Simulation summary

aqueous cleavage of the Si-Si bond of SiF-Si across the dimer of a nine-atom cage cut from Si(100) and capped with H (a cluster model of silicon) by HF, extra explicit waters: 3, etchant: 1 M, mechanism: associative by LC-ωPBE-D3(BJ)/SMD//B3LYP-D4 (remark: this method missed its lab check) -> Gibbs energy barrier at 25 °C (largest rise from the reactants or any minimum reached first) 87.7 kJ/mol, log10 of the Eyring rate per bond in s⁻¹ (25 °C, 1 mol/L of etchant) -2.6
Si-O bond breaking by H2O, with assistance from H$_2$SO$_4$, in the water-solvated Si(OSiH$_3$)(OH)$_2$-OSiH$_3$ cluster model of SiO$_2$, explicit solvation by 3 extra waters, 1 molar etchant in preassociated form, associative channel by ωB97M-V/SMD//B3LYP-D4 (remark: this method missed its lab check) -> Gibbs energy barrier at 25 °C (largest rise from the reactants or any minimum reached first) 72.8 kJ/mol, log10 of the Eyring rate per bond in s⁻¹ (25 °C, 1 mol/L of preassociated etchant) 0.0
the aqueous cleavage of the Si-N bond of Si(NH2)3-NHSi(CH3)3 (a cluster model of SiCN) by H3PO4, 3 further explicit waters, etchant at 1 mol/L, associative path by ωB97M-V/SMD//B3LYP-D4 (remark: this method missed its lab check; in ωB97M-V/SMD it lies below a neighboring minimum, so is no barrier from that side) -> Gibbs energy of the second transition state relative to the separated reactants (2 H transfers, 25 °C) -13.8 kJ/mol, Gibbs energy of the third transition state relative to the separated reactants (H transfer, 25 °C) -51.5 kJ/mol
gas-phase reaction Sc(Me-amd)3 → Sc(Me-amd)2 + Me-amd, Me-amd: N,N'-dimethylacetamidinato by a collision-limit estimate on ωB97M(2)//PBE0-D3(BJ) (remark: not checked against measurements) -> log10 of an upper bound on the high-pressure rate constant in s⁻¹ (200 °C) -30.8, log10 of an upper bound on the high-pressure rate constant in s⁻¹ (300 °C) -21.8, log10 of an upper bound on the high-pressure rate constant in s⁻¹ (400 °C) -15.5
amorphous InGaZnO_x (In/Ga/Zn molar ratio 2/3/1), O atom (bonded to 1 In and 2 Ga at 1.82 to 2.25 Å), undefected host, quenched structure no. 2 by r2SCAN with semicore states (remark: such values missed their lab check; a learned potential made the glass) -> quadrupole coupling C_Q of ¹⁷O 6.30 MHz
methylated amorphous SiO2 (a model of SiOCH), with 2.8 Si-CH3 and 1.4 OH per nm², reaction O-H* + AsH3 → O-AsH2* + H2, 1.45 nm² cell by rev-vdW-DF2//r2SCAN+rVV10 (remark: not checked against measurements; one patch of a glass that a learned potential made; the slab may have a lower form) -> reaction energy (from the separated reactants to the adsorbed products) 0.20 eV, reaction energy (from the separated reactants to the separated products) 0.26 eV, desorption energy of the gaseous product 0.06 eV
amorphous HfO$_2$ surface with an OH density of 6.7 nm⁻², (cyclopentadienyl)tris(dimethylamido)hafnium adsorbed on a full inhibitor layer of isopropanol (bound by iPrOH + OH* → C3H7O* + H2O; 5.0 per nm²), less one molecule per cell,, slab cell with a surface area of 1.19 nm² by transition-state theory on r2SCAN+rVV10 (remark: not checked against measurements; one patch of a glass that a learned potential made; with estimated vibrations) -> log10 of the rate constant of molecular desorption in s⁻¹ (150 °C) 12.2
intermediate of the gas-phase ligand exchange Al(CH3CH(CH3)O)(CH3)2 + BH3 → AlH(CH3)2 + BH2OCH(CH3)2, spin multiplicity 1, containing both the breaking and the forming bonds by PW6B95-D3(BJ)//ωB97X-D3(BJ) (remark: not checked against measurements) -> enthalpy at 298 K relative to the separated reactants -160.4 kJ/mol
gas-phase dissociation EtCOOH → CH3CH2CO2 + H, parent molecule: propionic acid by PBE0-D3(BJ)//ωB97X-D3(BJ) (remark: not checked against measurements) -> bond dissociation energy at 0 K 4.44 eV
cubic yttrium(III) oxide (Ia$\bar{3}$, No. 206), pair made of a H interstitial defect and a substitutional Al impurity at the Y site, charge +1, C1 symmetry, local vibrational mode: the 4th highest of 6 by r²SCAN (remark: its lab check passed, but had no case like this; the structure may be metastable in r2SCAN; may lie within the host's longitudinal optical band) -> harmonic wavenumber 644 cm-1
hydroxylated α-Al2O3(0001), with 15.3 bridging OH per nm², band of the bend of OH bonded to two Al (the highest in wavenumber of 3 such; 6 modes per cell) at the reacting site before the step O-H* + Hf(MeCp)2Me(OMe) → O-Hf(MeCp)2(OMe)* + CH4, 1.4 nm² cell by r2SCAN+rVV10 (remark: not checked against measurements) -> infrared intensity (per cell, field normal to the surface) 60 km/mol
direct dissociation of CN* to adsorbed C and adsorbed N over Ru(10$\bar{1}$5) by optB88-vdW//rev-vdW-DF2 (remark: not checked against measurements) -> reaction energy (each species adsorbed separately) 0.02 eV
H loss from adsorbed C$_2$H$_2$ to give CHC* and H* on β-Mo$_2$N(001) with Mo/N termination by optB88-vdW//rev-vdW-DF2 (remark: the same calculation in rev-vdW-DF2 missed its lab check) -> activation barrier from the adsorbed reactant 0.40 eV, energy of the transition state relative to the gas-phase reactant -2.26 eV
bare Pt(111), C atom (in C8H10O2Ru; bonded to 3 H and C; one of 2 alike) of the adsorbed product of the step Ru(dmbd)(CO)3 → Ru(dmbd)(CO)2* + CO* (dmbd = 2,3-dimethylbutadiene), coverage 0.94 per nm² by PBEsol ΔSCF on r2SCAN+rVV10 geometries (remark: not checked against measurements; the program warned about the relaxation's electronic state; the product may have lower forms) -> core-level C 1s binding-energy shift (relative to C bonded to 3 H and C in gaseous Ru(dmbd)(CO)3, after adding the adsorbate-free surface's work function) -1.03 eV
phosphosilicate glass (PSG) with P:Si = 1:8 (Si$_{32}$P$_4$O$_{74}$ model), one HCl molecule, site of lowest insertion energy in one supercell, nearest atom of the unperturbed glass 3.06 Å from its center, tightest contact H–O 1.86 Å by r2SCAN+rVV10 (remark: not checked against measurements; the glass is a bond-switching model; for the intact gas, which may also react with the glass) -> solution energy (from the free gas, negative if bound) -0.44 eV, zero-point correction to the solution energy 0.05 eV
a-Ga-Zn-O (cation ratio Ga:Zn = 1:5), O atom (bonded to 2 Ga and 1 Zn; 2.88 Å from the defect) at interstitial H (charge +1; as a hydroxyl; nearest metals Zn at 2.4 Å, Zn at 2.5 Å, Zn at 2.5 Å, Zn at 2.6 Å and Zn at 2.6 Å) by LAK on r2SCAN geometries (remark: such values missed their lab check; a learned potential made the glass) -> quadrupole coupling C_Q of ¹⁷O 5.43 MHz
aqueous Si-Ge scission with F⁻ as the etching species (Si(SiH$_3$)$_2$(OH)-GeH$_3$ cluster for SiGe), extra explicit waters: 3, etchant: 1 M, mechanism: associative by PBE0-D3(BJ)/SMD//B3LYP-D4 (remark: this method missed its lab check; no saddle was found, so a constrained structure stands in for it) -> Gibbs energy of the second transition state relative to the separated reactants (Si-Ge breaks, 25 °C) 70.6 kJ/mol
isolated TiO$_2$(101) slab of 2 cation layers cleaved from bulk anatase (I41/amd), clean surface by HSE06 on r2SCAN+rVV10 geometries (remark: not checked against measurements; the k-mesh can miss a band edge) -> ionisation energy (mean of both faces) 8.75 eV, electron affinity (mean of both faces) 4.30 eV, computed band gap (counting any surface states) 4.45 eV
gallium(III) phosphide, Si interstitial defect, 1×10²⁰ cm⁻³ of defects in the +2 charge state, neglecting phonon-carrier scattering by HSE06 (partly with r2SCAN force constants) + T-matrix and Boltzmann transport (remark: the same calculation in r2SCAN missed its lab check on dopants that give free carriers; the defect's scattering is probably a little low; from a small supercell, whose images affect the defect strongly) -> reduction of the lattice thermal conductivity at 300 K 48 %, added thermal resistivity at 300 K 8.2 m K/kW
Si DB with three O nearest neighbours near the Si(001)/SiO$_2$ interface (model #3), 3.6 Å into the amorphous SiO2 from interface 2, total charge 0, reaction: Si• + HCl → Si-Cl + H by HSE (remark: one path at one site in one model; the released atom ends up bonded, not free; not checked against measurements) -> energy of the initial state relative to the neutral dangling bond alone and HCl in the gas -0.06 eV, energy of the transition state relative to the neutral dangling bond alone and HCl in the gas 0.36 eV, reaction energy from separated reactants to separated products -0.37 eV
Y-substituted polar orthorhombic HfO$_2$ with Y on 12.5% of cation sites and 3.12% of the O sites vacant to compensate it, zero stress, single Hf$_{28}$Y$_4$O$_{62}$ SQS, single domain, axis 1 ∥ long axis, axis 3 ∥ P (fluorite reference) by DFT-LDA (remark: not checked against measurements) -> elastic constant C11 359 GPa, elastic constant C22 395 GPa, elastic constant C33 398 GPa, elastic constant C23 141 GPa, elastic constant C13 131 GPa, elastic constant C12 160 GPa
splitting of CHC(O)CCO* into co-products CHC(C)O* and CO* on the (211) face of iridium by r2SCAN+rVV10//rev-vdW-DF2 (remark: not checked against measurements) -> reaction energy (each species adsorbed separately) -1.87 eV
ruthenium aluminide (Pm$\bar{3}$m, No. 221), (2 1 1) surface by r2SCAN+rVV10//rev-vdW-DF2 (remark: not checked against measurements) -> surface energy 3.04 J/m2
surface reaction CH$_3$CC* → CH$_2$CC* + H* on the Si-terminated IrSi(011) surface (axes b < a < c) by RPBE//rev-vdW-DF2 (remark: not checked against measurements) -> reaction energy (each species adsorbed separately) 0.52 eV